Simulation summary

formula & symmetry & system & method & remark & result \\
\hline
Al$_{3}$N$_{2}$P & #36 & - & TM & - & E$_{f}$ -1.02 eV per atom \\
Hf6GaSb2 & P-62m & - & DFT-r2SCAN & - & density of states within about 0.4 eV of the Fermi energy 0.348 states/eV per atom \\
TiV$_{7}$O$_{16}$ & #1 & - & DFT-HSE06 & - & computed band gap 1.85 eV \\
alpha2-Ti$_{3}$Al & - & $\mathrm{Ir_{Ti}}$ center, 1-in-18 replacement & r²SCAN+SOC & - & substitution energy -0.97 eV \\
Cs$_{2}$TiSb$_{2}$ & #72 & - & PBEsol0 & - & computed largest energy gap near the Fermi level 1.191 eV; computed highest occupied to lowest unoccupied eigenvalue gap 1.191 eV \\
Ba2Pt6AlP & R-3m & (11-20) surface, 9.8 Å film & WC & - & E$_{vac}$ − E$_{F}$ 4.10 eV \\
IrZnIn2 & P63/mmc & (11-20) surface, 11.1 Å film & optB88-vdW & - & density of states within about 0.2 eV of the Fermi energy 0.405 states/eV per atom \\
YTiCu$_{5}$Pd & #25 & - & DFT (LDA) & doubtful: it includes the strain energy of another functional's geometry & E$_{f}$ -0.21 eV per atom \\